With DFT-r2SCAN, we obtain for the (01-11) surface of alpha-quartz SiO2 (P3221) an ionization potential of 8.3 eV. In the lab, SiO2 (amorphous) shows an ionisation energy of 9.4 eV. Calculations on a (0001)-oriented Pb4AsP3 surface (No. 147) with r²SCAN+rVV10 yield an ionization potential of 4.3 eV.